Calculated properties

formula  space group  theory  result
triclinic VNb4Rb5O15  P1, no. 1  r2SCAN meta-GGA  ρ_calc 4.54 g cm⁻³; energy relative to competing phases 36 meV atom⁻¹; E_coh 5.73 eV/atom
monoclinic Al2Be2Fe  C2/m, no. 12  r2SCAN meta-GGA  volume 12.4 A^3/atom
rhombohedral Be3CuTi2  R-3m, no. 166  DFT (PBE)  volume 11.7 A^3/atom
cubic Sn2Pd3NiGd2  Pn-3m, no. 224  r2SCAN meta-GGA  formation energy from the elements -0.70 eV/atom